[DFT (PBE)] Mg6S5Se [P3m1], point defect Sb_Se, 1 in 4 (remark: doubtful: the moment doesn't fit the electron count, so bands are partly filled on this k-mesh): net spin moment of the cell = 0.776 μB, largest spin moment on one atom = 0.435 μB
[SevenNet-l3i5 (machine-learned potential)] Nb3AlCN3 [Pmm2], P substituting for C, 1 in 4: substitution energy = 0.5 eV
[DFT (PBEsol)] La3Al3N2O6 [Cm], point defect Vac_Al[0] (4-fold site), 28-atom cell: mean outward shift of the defect site's first shell of neighbours = 0.431 Å, largest shift of a host atom = 0.840 Å
[DFT (PBEsol)] InGa2NAs2 [P3m1], point defect O_i[0], 24-atom cell: calculated gap between filled and empty levels = 0.000 eV